First-principles data

tetragonal ZnSr2N2 (#139)
functional: r2SCAN
Sr RMS displacement per axis at 298 K: 0.086 Å
Zn RMS displacement per axis at 298 K: 0.089 Å
N RMS displacement per axis at 298 K: 0.097 Å

orthorhombic SnBa2Se3F2 (#62)
functional: r2SCAN+rVV10
Ba RMS displacement per axis at 298 K: 0.098 Å
Sn RMS displacement per axis at 298 K: 0.103 Å
Se RMS displacement per axis at 298 K: 0.111 Å
F RMS displacement per axis at 298 K: 0.115 Å

orthorhombic Y4O4S3 (#38)
functional: r2SCAN
Y RMS displacement per axis at 298 K: 0.071 Å
O RMS displacement per axis at 298 K: 0.077 Å
S RMS displacement per axis at 298 K: 0.096 Å

NaBaZrF7 (Pnma)
functional: r2SCAN
Na RMS displacement per axis at 298 K: 0.123 Å
Ba RMS displacement per axis at 298 K: 0.095 Å
Zr RMS displacement per axis at 298 K: 0.085 Å
F RMS displacement per axis at 298 K: 0.117 Å

rhombohedral Sr2OCN2 (#166)
functional: r2SCAN
Sr RMS displacement per axis at 298 K: 0.095 Å
C RMS displacement per axis at 298 K: 0.094 Å
O RMS displacement per axis at 298 K: 0.103 Å
N RMS displacement per axis at 298 K: 0.110 Å

tetragonal spinel lithium zinc niobate
functional: r2SCAN
Li RMS displacement per axis at 298 K: 0.125 Å
Zn RMS displacement per axis at 298 K: 0.082 Å
Nb RMS displacement per axis at 298 K: 0.070 Å
O RMS displacement per axis at 298 K: 0.084 Å

tetragonal RuNiHf2Sb2 (#122)
functional: r2SCAN
Hf RMS displacement per axis at 298 K: 0.062 Å
Ni RMS displacement per axis at 298 K: 0.069 Å
Ru RMS displacement per axis at 298 K: 0.058 Å
Sb RMS displacement per axis at 298 K: 0.063 Å

CuAl (Pmma)
functional: r2SCAN
Cu RMS displacement per axis at 298 K: 0.086 Å
Al RMS displacement per axis at 298 K: 0.080 Å

BaAgSb (P63/mmc)
functional: r2SCAN+rVV10
Ba RMS displacement per axis at 298 K: 0.104 Å
Ag RMS displacement per axis at 298 K: 0.117 Å
Sb RMS displacement per axis at 298 K: 0.101 Å

AlVSbO6 (P42nm)
functional: r2SCAN+U
Al RMS displacement per axis at 298 K: 0.057 Å
V RMS displacement per axis at 298 K: 0.053 Å
Sb RMS displacement per axis at 298 K: 0.048 Å
O RMS displacement per axis at 298 K: 0.064 Å

beta-cuprous mercuric iodide
functional: r2SCAN+rVV10
Cu RMS displacement per axis at 298 K: 0.172 Å
Hg RMS displacement per axis at 298 K: 0.177 Å
I RMS displacement per axis at 298 K: 0.145 Å

GaTiSbO6 (P42nm)
functional: r2SCAN
Ga RMS displacement per axis at 298 K: 0.061 Å
Ti RMS displacement per axis at 298 K: 0.062 Å
Sb RMS displacement per axis at 298 K: 0.052 Å
O RMS displacement per axis at 298 K: 0.069 Å

MgSi(BO3)2 (R-3)
functional: r2SCAN
Mg RMS displacement per axis at 298 K: 0.069 Å
Si RMS displacement per axis at 298 K: 0.052 Å
B RMS displacement per axis at 298 K: 0.060 Å
O RMS displacement per axis at 298 K: 0.062 Å

tetragonal K2ZnP2O7 (dipotassium zinc diphosphate) (#136)
functional: r2SCAN
K RMS displacement per axis at 298 K: 0.123 Å
Zn RMS displacement per axis at 298 K: 0.095 Å
P RMS displacement per axis at 298 K: 0.083 Å
O RMS displacement per axis at 298 K: 0.111 Å

monoclinic HfTl2Se3 (#11)
functional: r2SCAN+rVV10
Tl RMS displacement per axis at 298 K: 0.162 Å
Hf RMS displacement per axis at 298 K: 0.102 Å
Se RMS displacement per axis at 298 K: 0.111 Å

Ca2Al3O5(OH)3 (Cmce)
functional: r2SCAN
Ca RMS displacement per axis at 298 K: 0.091 Å
Al RMS displacement per axis at 298 K: 0.072 Å
O RMS displacement per axis at 298 K: 0.091 Å
H RMS displacement per axis at 298 K: 0.171 Å

triclinic CoBa2F6 (#2)
functional: r2SCAN+U
Ba RMS displacement per axis at 298 K: 0.095 Å
Co RMS displacement per axis at 298 K: 0.084 Å
F RMS displacement per axis at 298 K: 0.126 Å

orthorhombic Tl2SbF5 (#63)
functional: r2SCAN+rVV10
Tl RMS displacement per axis at 298 K: 0.158 Å
Sb RMS displacement per axis at 298 K: 0.128 Å
F RMS displacement per axis at 298 K: 0.183 Å

tetragonal TaO5As (#85)
functional: r2SCAN
Ta RMS displacement per axis at 298 K: 0.060 Å
As RMS displacement per axis at 298 K: 0.067 Å
O RMS displacement per axis at 298 K: 0.090 Å

hexagonal Ga2Cs3F9 (#194)
functional: r2SCAN
Cs RMS displacement per axis at 298 K: 0.144 Å
Ga RMS displacement per axis at 298 K: 0.118 Å
F RMS displacement per axis at 298 K: 0.144 Å

tetragonal GaInCu2S4 (#121)
functional: r2SCAN
Cu RMS displacement per axis at 298 K: 0.125 Å
In RMS displacement per axis at 298 K: 0.099 Å
Ga RMS displacement per axis at 298 K: 0.092 Å
S RMS displacement per axis at 298 K: 0.093 Å

orthorhombic Cu3PSe4 (copper selenophosphate) (#31)
functional: r2SCAN
Cu RMS displacement per axis at 298 K: 0.127 Å
P RMS displacement per axis at 298 K: 0.087 Å
Se RMS displacement per axis at 298 K: 0.098 Å

monoclinic VNiO4 (#12)
functional: r2SCAN+U
Ni RMS displacement per axis at 298 K: 0.063 Å
V RMS displacement per axis at 298 K: 0.066 Å
O RMS displacement per axis at 298 K: 0.089 Å

BaGa2Te4 (Cccm)
functional: r2SCAN+rVV10
Ba RMS displacement per axis at 298 K: 0.130 Å
Ga RMS displacement per axis at 298 K: 0.122 Å
Te RMS displacement per axis at 298 K: 0.122 Å

MnPt4 (I4/m)
functional: r2SCAN
Mn RMS displacement per axis at 298 K: 0.075 Å
Pt RMS displacement per axis at 298 K: 0.069 Å

NiAs-type aluminium phosphide
functional: r2SCAN
Al RMS displacement per axis at 298 K: 0.089 Å
P RMS displacement per axis at 298 K: 0.077 Å

SrIn2 (P63/mmc)
functional: r2SCAN
Sr RMS displacement per axis at 298 K: 0.108 Å
In RMS displacement per axis at 298 K: 0.104 Å

rhombohedral In2CaP2 (#166)
functional: r2SCAN+rVV10
Ca RMS displacement per axis at 298 K: 0.098 Å
In RMS displacement per axis at 298 K: 0.095 Å
P RMS displacement per axis at 298 K: 0.088 Å

rhombohedral Mn3YBa4O12 (#166)
functional: r2SCAN+U
Ba RMS displacement per axis at 298 K: 0.093 Å
Y RMS displacement per axis at 298 K: 0.067 Å
Mn RMS displacement per axis at 298 K: 0.067 Å
O RMS displacement per axis at 298 K: 0.096 Å

orthorhombic ZrSi2 (zirconium disilicide) (#62)
functional: r2SCAN
Zr RMS displacement per axis at 298 K: 0.059 Å
Si RMS displacement per axis at 298 K: 0.072 Å

tetragonal CoNb4P (#124)
functional: r2SCAN
Nb RMS displacement per axis at 298 K: 0.062 Å
Co RMS displacement per axis at 298 K: 0.061 Å
P RMS displacement per axis at 298 K: 0.065 Å

rhombohedral Sb4Te3 (#166)
functional: r2SCAN+rVV10
Sb RMS displacement per axis at 298 K: 0.127 Å
Te RMS displacement per axis at 298 K: 0.114 Å